Simulation summary

Calculations on a Si dangling bond (backed by two Si and one Ge, a model of the Pb1 centre) with added H near the interface of SiO2/Si0.75Ge0.25(001) interface with the Si0.75Ge0.25 strained to Si (1.0 angstroms inside the Si0.75Ge0.25 from interface 1) with hybrid DFT (HSE06) (remark: one site in one model; shallow levels aren't counted; a lower structure may be missing) yield a sole stable charge state within the Si0.75Ge0.25 band gap of 0.00 e.